{"formula": "MoSeTe", "sg": "#187", "case": "neutral Se_Mo defect (next to 6 Se), 24-atom cell", "xc": "PBE+D3(BJ)", "avg. 1NN radial relaxation around the defect (+ outward, − inward) [Å]": 0.104, "largest atomic shift in the host crystal [Å]": 0.166}
{"formula": "Hf2Ta3CN4", "sg": "#8", "xc": "PBEsol", "crystal density [g/cm³]": 14.67, "mean nearest-neighbour distance [Å]": 2.183, "lattice parameter a [Å]": 10.45, "b lattice parameter [Å]": 3.141, "unit-cell parameter c [Å]": 7.651, "β (conventional cell) [°]": 119.2}
{"formula": "hafnium titanate", "sg": "#7", "xc": "PET-OMat-S (machine-learned potential)", "mean atomic volume [A^3/atom]": 11}
{"formula": "molybdenum disulphide", "case": "two-dimensional crystal", "xc": "PW91", "E_vac − E_VBM [eV]": 6.0}
{"formula": "rutile iridium oxide", "case": "neutral v_Ir defect, 24-atom cell", "xc": "PBEsol", "electronic DOS in a window of about ±0.4 eV centered on the Fermi energy [states/eV per atom]": 0.556}
{"formula": "Ga5AlN6 (gallium aluminum nitride)", "sg": "#156", "case": "Pb_Ga defect (site 5 of 5), 1 in 20", "xc": "PBEsol", "computed width of the largest electronic gap close to EF [eV]": 1.416, "computed HOMO-LUMO gap [eV]": 0.000}
{"formula": "MnZnCl4 (manganese zinc chloride)", "sg": "#12", "case": "two-dimensional crystal, 1 layer", "xc": "B3LYP", "maximum spin magnetic moment on a single atom [μB]": 4.473}
{"formula": "SnGeSiN4", "sg": "#6", "xc": "HSEsol", "computed width of the largest electronic gap close to EF [eV]": 2.857, "computed HOMO-LUMO gap [eV]": 2.857}